DFT results

Crystal	Symmetry	System	Functional	Result
GaZnAg<sub>6</sub>	P-6m2	pressure: 9 GPa	CHGNet 0.3.0 (machine-learned potential)	V/N 16.1 Å^3/atom
AuAgCu<sub>4</sub>Y<sub>6</sub>	I4/mmm	-	HSEsol	density of states N(E) averaged over approximately E<sub>F</sub> ± 0.4 eV 0.511 states/eV per atom
VScO<sub>3</sub>	Pnma	+1% uniaxial deformation along [010]	r2SCAN+D3(BJ)-ATM	net magnetic moment μ 0.40 μB/atom
Pb<sub>4</sub>Sb<sub>6</sub>S<sub>13</sub>	P1	pressure: 1 GPa	r2SCAN+rVV10	calculated energy band gap 1.13 eV